DFT results

compound; symmetry; system; method; remark; formation energy E_f [eV]
Ga₂La₆NO; Fm3̄m, #225; neutral La monovacancy (V(La)), relative to the pure elements, supercell of 30 atoms; PET-MAD-S 1.6 (machine-learned potential); -; 0.23
In₄RhIr₃; I4/mmm, #139; neutral Ir monovacancy (V(Ir)) (14-fold site), relative to the pure elements, supercell of 32 atoms; r²SCAN; -; -0.25
Cs3MnH5; I4/mcm; neutral Li interstitial, 36-atom cell, from the pure elements; WC; doubtful: it includes the strain energy of another functional's geometry; 0.16
CdPb₄S₅; Immm, #71; neutral Pb monovacancy (V(Pb)) (site 2 of 2), relative to the pure elements, supercell of 30 atoms; LDA; doubtful: it includes the strain energy of another functional's geometry; 2.56
TiZr₅N₆; C2/m, #12; neutral Zr monovacancy (V(Zr)) (site 3 of 3), relative to the pure elements, supercell of 36 atoms; HSE; doubtful: it includes the strain energy of another functional's geometry; 2.79
Al₃Co₄Sc; P4/mmm, #123; neutral Sc monovacancy (V(Sc)), relative to the pure elements, supercell of 32 atoms; MS1; doubtful: it includes the strain energy of another functional's geometry; 3.34
AgAuZrMg; F4̄3m, #216; neutral Ag-on-Mg antisite defect (Ag(Mg)), relative to the pure elements, supercell of 32 atoms; GGA-PBEsol; -; 0.67
SnSi₅; P3m1, #156; neutral Si-on-Sn antisite defect (Si(Sn)) (site 2 of 2), supercell size: 36 atoms, chemical potential limit: Sn-rich; LDA; doubtful: it includes the strain energy of another functional's geometry; -0.69
Y6Ge3Se2Te; C2/m; neutral Se vacancy, 36-atom cell, from the pure elements; PET-OMAD-S (machine-learned potential); -; 4.49
Ge₄SeTe₃; Cm, #8; neutral Te self-interstitial (Teᵢ), relative to the pure elements, supercell of 24 atoms; AM05; doubtful: it includes the strain energy of another functional's geometry; 1.74
In₆Pd₆Sr; C2/m, #12; neutral In monovacancy (V(In)) (site 1 of 3), relative to the pure elements, supercell of 26 atoms; HSE; doubtful: it includes the strain energy of another functional's geometry; 0.20
CeNi2Al3; P6/mmm; neutral Ce vacancy, 36-atom cell, from the pure elements; SOGGA11; doubtful: it includes the strain energy of another functional's geometry; 3.36
KCuH2; C2/m; neutral Cu vacancy, 32-atom cell, from the pure elements; r²SCAN; -; 1.37
MoSnTe₄; P6̄m2, #187; neutral H at an interstitial site (Hᵢ), relative to the pure elements, supercell of 24 atoms; rVV10; -; 0.77
In₅NP₂As₂; Cm, #8; neutral In monovacancy (V(In)) (site 3 of 5), relative to the pure elements, supercell of 30 atoms; r2SCAN+D3(BJ)-ATM; doubtful: it includes the strain energy of another functional's geometry; 3.30
Mn₄VZr; F4̄3m, #216; neutral Zr monovacancy (v(Zr)), relative to the pure elements, supercell of 24 atoms; r²SCAN; doubtful: it includes the strain energy of another functional's geometry; 3.81
Au₃Pt₂Y₃; P31m, #157; neutral Au self-interstitial (Auᵢ), relative to the pure elements, supercell of 24 atoms; r²SCAN; -; -0.03
Al₃Nb₂Hf₄C₃; C2/c, #15; neutral C self-interstitial (Cᵢ), relative to the pure elements, supercell of 24 atoms; r²SCAN; doubtful: the cell, or its vacuum, may be too small for this result; 1.08
Ru₂ScP₂; I4/mmm, #139; neutral Sc monovacancy (V(Sc)), relative to the pure elements, supercell of 25 atoms; optB86b-vdW; doubtful: it includes the strain energy of another functional's geometry; 3.22
Ag10In3SnSb2; Pm; neutral In vacancy (next to 12 Ag), 32-atom cell, from the pure elements; SOGGA; doubtful: it includes the strain energy of another functional's geometry; 1.08
BiSc₅Te₄; Immm, #71; neutral Bi-on-Sc antisite defect (Bi(Sc)) (site 2 of 3), relative to the pure elements, supercell of 30 atoms; HSE; doubtful: it includes the strain energy of another functional's geometry; 2.49
Al₃Zn₉Mo₂; P3̄m1, #164; neutral Al-on-Zn antisite defect (Al(Zn)) (next to 2 Al, 2 Mo and 6 Zn), relative to the pure elements, supercell of 42 atoms; GGA-PBEsol; -; -0.08
Al₄Ga₄N₇As; Cm, #8; neutral N monovacancy (V(N)) (site 2 of 7), relative to the pure elements, supercell of 32 atoms; GGA-PBEsol; -; 2.99
Ru₆ZrP₄; P6̄m2, #187; neutral Ru monovacancy (V(Ru)) (4-fold site), relative to the pure elements, supercell of 33 atoms; GGA-PBEsol; -; 1.58